Simulation summary

We ran hybrid DFT (HSE06) on V substituting for Si in α-cristobalite SiO2 (P41212) (1 in 8) and found that its a-axis lattice constant is 5.151 Å, its unit cell dimension c is 7.103 Å, its doped-site bond distance d_avg, averaged over the 4 nearest neighbours is 1.765 Å and its per-atom volume change ΔV/V0 is 3.869 %.
When a germanium-on-silicon substitution in tetragonal Nb4ZnSi (P4/mcc) (substituted fraction x = 1/4) is calculated with DFT (r2SCAN), the a-axis lattice constant is 6.231 Å, the unit cell dimension c is 5.126 Å, the doped-site bond distance d_avg, averaged over the 10 nearest neighbours is 2.655 Å and the per-atom volume change ΔV/V0 is 0.567 %.